Computed values

| Formula | Symmetry | System | Method | Remark | Heat of formation [eV/atom] | observed |
|---|---|---|---|---|---|---|
| Be1 Cd3 S2 Se2 | P3m1, no. 156 | - | PBEsol | - | -0.60 | - |
| Al1 Lu2 Mn1 O6 | P4/mmm, no. 123 | - | LDA | - | -3.15 | - |
| Ge1 Li5 P3 | C2/c, no. 15 | - | PET-OMat-S (machine-learned potential) | - | -0.54 | - |
| In1 N4 Sc2 Y1 | I4/mmm, no. 139 | - | r2SCAN | doubtful: it includes the strain energy of another functional's geometry | -1.49 | - |
| Sc2GaAl3N6 | Cm | - | PBEsol | - | -1.35 | - |
| Ga2 In1 N3 | P-3m1, no. 164 | - | PET-OMat-S+D3(BJ) (machine-learned potential) | - | -0.04 | - |
| Mg3 Na2 Te4 | P-43m, no. 215 | - | LDA | - | -0.79 | - |
| In1 O3 Sc1 | R3, no. 146 | - | PBE | doubtful: it includes the strain energy of another functional's geometry | -2.45 | - |
| Al1 N8 Sc1 Y6 | C2/m, no. 12 | - | r2SCAN | - | -1.81 | - |
| Y2Mn2AlSb | Amm2 | - | PBEsol | - | -0.29 | - |
| ordered Mg0.375Zn0.625O | Pm, no. 6 | Pm configuration, 54% heteroatomic pairs | optB88-vdW | - | -2.21 | - |
| CdTi2SnO6 | R3 | - | revPBE | doubtful: it includes the strain energy of another functional's geometry | -2.06 | - |
| Cd1 Cs2 O6 Se2 | R-3m, no. 166 | - | r2SCAN | doubtful: it includes the strain energy of another functional's geometry | -1.41 | - |
| AgZn2GaS4 | Pmn21 | - | PBE | doubtful: it includes the strain energy of another functional's geometry | -0.65 | - |
| Bi1 Cl4 I4 Sb1 | Pmmm, no. 47 | - | PBE+D3(BJ) | - | -0.66 | - |
| Al6 Ta1 Ti1 | P4/mmm, no. 123 | - | PBE | - | -0.36 | - |
| ordered TiSe0.5Te1.5 | P2_1/m, no. 11 | - | r2SCAN | doubtful: it includes the strain energy of another functional's geometry | -0.94 | - |
| Au3Cu3Sb2 | Pmm2 | - | LAK | doubtful: it includes the strain energy of another functional's geometry | 0.22 | - |
| Hf3Ti3C4 | P3m1 | - | r²SCAN+rVV10 | doubtful: it includes the strain energy of another functional's geometry | -0.85 | - |
| Cu5 Ir1 Mo1 W1 | Amm2, no. 38 | - | WC | doubtful: it includes the strain energy of another functional's geometry | 0.23 | - |
| Ga1 In1 Mg3 O6 | R3m, no. 160 | - | PBEsol | - | -2.33 | - |
| B1 N1 | P6_3/mmc, no. 194 | - | PBE | doubtful: it includes the strain energy of another functional's geometry | -1.27 | formation enthalpy = -254.4 kJ/mol (hexagonal, 298 K) |
| O6 Sn1 Sr1 Zr2 | P4/mmm, no. 123 | - | vdW-DF-C09 | - | -3.13 | - |
| Al6 Ir1 Pt3 | P3m1, no. 156 | - | r2SCAN | doubtful: it includes the strain energy of another functional's geometry | -1.05 | - |
| Ba1 O6 Sr1 Zr2 | P4/mmm, no. 123 | - | PBEsol | - | -3.39 | - |
| Al2 In4 P3 Sb3 | P3m1, no. 156 | - | PBE+D3 | - | -0.20 | - |
| Pd2Pb | P63/mmc | - | PBEsol | doubtful: it includes the strain energy of another functional's geometry | -0.09 | - |
| Al3 Ga1 In4 S12 | R3, no. 146 | - | PBE | - | -0.69 | - |
| AuAlO2 | P3m1 | - | PBE+D3(BJ) | doubtful: it includes the strain energy of another functional's geometry | -1.31 | - |
| In6 S7 | P2_1/m, no. 11 | - | PBE | doubtful: it includes the strain energy of another functional's geometry | -0.49 | - |
| Li2 O5 Sn2 | Ccc2, no. 37 | - | r2SCAN | doubtful: it includes the strain energy of another functional's geometry | -1.79 | - |
| Cu1 Ir1 | R-3m, no. 166 | - | PBE | - | 0.10 | - |